Calculated properties

r2SCAN predicts that Cs4TlF5 (space group I4) has a lattice constant a of 9.288 angstrom, a lattice parameter c of 6.035 angstrom, a density of 5.301 g/cm³ and a nearest-neighbor distance averaged over all atoms of 2.783 angstrom.